Compound	Space group	Theory	Single-crystal elastic constant C44 [GPa]	ν_VRH	Longitudinal sound speed in the polycrystalline material [km s⁻¹]	Polycrystalline shear wave velocity [km s⁻¹]	θD from the mean sound velocity [K]
HfInSc	P4/nmm, #129	PET-OMat-S (machine-learned potential)	14.49	0.361	3.643	1.701	198.4